Computed values

amorphous InGaZnO4 with a low mass density of 4.75 g cm⁻³, O atom (bonded to 2 In and 1 Ga at 1.85 to 2.17 Å), quenched sample no. 5, free of defects; r²SCAN with semicore states (remark: such values missed their lab check; a learned potential made the glass); nuclear quadrupole coupling constant C_Q of ¹⁷O -3.91 MHz